formula & space group & system & method & remark & result & observed \\
\hline
L10 FeNi & P4/mmm & - & PBE & - & density of states N(E) averaged over approximately EF ± 0.4 eV 0.766 states/eV per atom; spin polarisation in the vicinity of the Fermi level -43.51 %; largest local magnetic moment (spin contribution) 2.653 μB; direction-averaged Drude plasma frequency 6.350 eV; bare in-plane plasma frequency ωp,ab 6.425 eV; Drude plasma energy ħω_p along the c axis 6.197 eV & Fe0.5Ni0.5 (alloy, Fm-3m): ordered moment 2.54 μB (single crystal, for Fe, 300 K, disordered, neutron scattering) \\
HfO2 & P42/nmc & Ta substituting for Hf, 1 in 8 & PBE & - & net spin magnetisation per cell 1 μB; largest local magnetic moment (spin contribution) 0.369 μB & - \\
Cd2SSe & P3m1 & (11-20) surface, 6.3 Å film & PBEsol & - & calculated VBM–CBM gap 1.9 eV & - \\
CNb2Sn MAX phase & P63/mmc & In atom occupying a Sn lattice site, 1 in every 8 substituted & PBEsol & - & lattice parameter a 3.219 Å; lattice constant c 13.84 Å; average distance from the dopant site to its 12 nearest neighbors 3.099 Å; relative change in volume per atom -0.132 % & - \\
lead titanate & Cmm2 & In atom occupying a Pb lattice site, 25% In doping, +1% biaxial strain in the (110) plane & PBE & - & lattice parameter a 5.400 Å; b-axis lattice constant 5.481 Å; lattice constant c 4.802 Å; average distance from the dopant site to its 4 nearest neighbors 2.297 Å; relative change in volume per atom -0.269 % & - \\
SnSi5C6 & Pm & - & PBEsol & - & CBM effective mass 0.29 m0 & - \\
beta-cristobalite silica & I-42d & N atom occupying an O lattice site, 1 in every 16 substituted & PBE & - & lattice parameter a 5.031 Å; lattice constant c 7.468 Å; average distance from the dopant site to its 2 nearest neighbors 1.709 Å; relative change in volume per atom 1.276 % & - \\
NbS3SeW & C2/m & ultrathin sheet, 1-layer & PBE+D3(BJ) & - & cleavage energy 0.6 J/m2 & - \\
Ge5Si6Sn & P3m1 & B atom occupying a Si lattice site (site 3 of 6), 1 in every 18 substituted & PBEsol & - & density of states N(E) averaged over approximately EF ± 0.4 eV 0.079 states/eV per atom & - \\
aluminum arsenide & - & (110) face, slab thickness = 6.1 Å & PBEsol & - & IP 5.4 eV & AlAs (F-43m): ionisation energy 6 eV \\
2H-molybdenum disulfide & P63/mmc & neutral missing Mo atom, supercell size: 24 atoms & WC & doubtful: the moment doesn't fit the electron count, so bands are partly filled on this k-mesh & calculated HOMO-LUMO gap 0.000 eV & - \\
4H-SiC & P63mc & - & HSE06 & - & calculated smallest direct gap 4.415 eV & SiC (3C, F-43m): smallest direct gap 6.0 eV (298 K) \\